Calculated properties

Crystal	Case	Functional	Remark	Bond length Cl-W [Å]	Bond length Cl-Cu (to the surface) [Å]	Height above the adsorbate-free surface's top heavy atom [Å]
clean Cu(111)	Cl atom (bonded to W, and to Cu of the surface; one of 2 alike) of intact adsorbed WCl5, areal coverage of 1.14 per square nanometer	r²SCAN+rVV10	may be in another magnetic state	2.40	2.35	2.4